Computed values

formula  symmetry  method  result
vanadium digermanide  I4/mcm, no. 140  r2SCAN meta-GGA  NN V–V separation 2.53 Å; V–Ge nearest-neighbor distance 2.64 Å
KCaInCl6  P-31c, no. 163  r²SCAN+rVV10  In–Cl nearest-neighbor distance 2.53 Å; Ca–Cl nearest-neighbor distance 2.73 Å; K–Cl nearest-neighbor distance 3.09 Å
LiNH2SO3  Pca21, no. 29  r2SCAN meta-GGA  b-axis electron effective mass 0.58 m0; conduction-band effective mass along c 0.59 m0; electron mass parallel to the a-axis 0.60 m0
CaNp(PO4)2  C2, no. 5  r²SCAN+U  electron occupation of the 2p subshell per oxygen atom 5.0; centroid of the occupied O 2p PDOS (E_VBM = 0) -3.00 eV